DFT results

formula, case, method, remark, formation energy (against CH4(g) and H2(g)) [eV], change in adsorption energy from the clean surface (positive if weaker) [eV]
CCHC adsorbed on the Rh(111) surface precovered with 13.9 × 10^14 O atoms/cm², surface cell area 1.01 nm², RPBE//rev-vdW-DF2, "the same calculation in rev-vdW-DF2 missed its lab check on clean surfaces; the surface itself rearranges; the layer rearranges into a higher form than its reference, and a lower one may exist; an adsorbed state may be short-lived", 8.73, 3.83